Simulation summary

formula, case, theory, remark, result
bare Ru(0001) slab, "reaction [C3H8N]* + Hf(NMe2)4 → NMe2* + [C3H8N]Hf(NMe2)3* (Hf(NMe2)4 = tetrakis(dimethylamido)hafnium) at a full inhibitor layer of trimethylamine (bound by NMe3 → C3H8N* + ½ H2; 3.2 per nm²), 1.57 nm² periodic slab model", rev-vdW-DF2//r2SCAN+rVV10, not checked against measurements, E(adsorbed products) − E(separated reactants) 0.87 eV
bare Mo(110) slab, "reaction SiMe2(nOct)(NMe2) → SiMe2(nOct)* + NMe2* (SiMe2(nOct)(NMe2) = (dimethylamino)dimethyl(octyl)silane), 1.54 nm² periodic slab model", optB88-vdW//r2SCAN+rVV10, not checked against measurements, "annealed-surface reaction energy, separated reactants to adsorbed products -2.45 eV"